compound	symmetry	functional	remark	result
BaNi₂F₆	P3̄1m	HSE06 hybrid DFT	-	largest sphere-integrated Ni moment magnitude 1.76 μ_B
Mn₅Ni	Amm2	r2SCAN meta-GGA	-	logarithmic volume derivative of the magnetic moment 0.73; bulk modulus 95.3 GPa
HgBeTe2	Cm	r2SCAN+rVV10	-	G-modulus 23.7 GPa; tensile modulus 61.5 GPa; Poisson's ratio (μ) 0.30; D_calc 6.93 g/cm^3; bulk modulus 50.6 GPa; universal anisotropy index A^U 0.63
MoNiRh	Imm2	r2SCAN meta-GGA	-	average QTAIM atomic volume of Mo 13.1 Å^3; average QTAIM atomic volume of Ni 11.4 Å^3; average QTAIM atomic volume of Rh 15.1 Å^3
Co₅NiPt₂	Pbam	r2SCAN meta-GGA	-	average QTAIM atomic volume of Co 10.4 Å^3; average QTAIM atomic volume of Ni 10.6 Å^3; average QTAIM atomic volume of Pt 17.1 Å^3
Zr₂CoRu	Fm3̄m	r2SCAN meta-GGA	-	average QTAIM atomic volume of Zr 13.7 Å^3; average QTAIM atomic volume of Co 17.1 Å^3; average QTAIM atomic volume of Ru 23.5 Å^3
Ti₅Pt₄Zn	P4/mmm	r2SCAN meta-GGA	-	maximum local spin magnetic moment μ_spin within a sphere 0.72 μ_B
LiMo₃O₈	C2/m	r2SCAN+U	-	T_MF 25 K; Curie–Weiss temperature -18 K
C₁₀H₁₁NO₂S	P1̄	r2SCAN+rVV10	-	occupation n_2p per C atom 2.7; DOS-weighted average of E − E_VBM over occupied C 2p states -4.61 eV; occupation n_1s per H atom 0.7; DOS-weighted average of E − E_VBM over occupied H 1s states -5.05 eV; occupation n_2p per O atom 4.6; DOS-weighted average of E − E_VBM over occupied O 2p states -3.30 eV
AgMgGaTe3	Cm	r2SCAN+rVV10	-	electron effective mass along the b axis 0.13 m₀; effective electron mass at 5° to the ab-plane normal 0.28 m₀; effective electron mass at 5° to the a direction 0.38 m₀
Ti4Ge(PO4)6	R3	r2SCAN+U	-	electron effective mass m* 34.00 m₀
ScMnCo	Imma	r2SCAN meta-GGA	-	shortest Co–Co distance 2.49 Å; minimum manganese–cobalt bond distance d_min 2.50 Å; minimum scandium–cobalt bond distance d_min 2.81 Å
CrMnAlB₂	Amm2	r2SCAN meta-GGA	-	bulk elastic modulus 175 GPa
LaY2Mg9	R-3m	r2SCAN meta-GGA	metallic, and in good metals electrons carry most of the heat	B/G ratio 1.64; v_l 5.19 km s⁻¹; shear-wave speed c_s 3.01 km s⁻¹; Debye velocity 3.34 km s⁻¹; Debye temperature (Θ_D) 335 K; theoretical minimum κ_L 0.71 W/(m K)
Y₂Au₅F₂₁	P2/c	r2SCAN+SOC	-	spin-orbit-induced spin splitting in the valence band 0.00 meV; k-linear spin-splitting coefficient of the valence band 0.00 eV Å; SOC-induced conduction-band spin splitting 0.00 meV; CB spin-splitting coefficient α 0.00 eV Å
CoBrF₂	C2/m	r2SCAN+U+rVV10	-	total magnetic moment per atom 0.75 μB per atom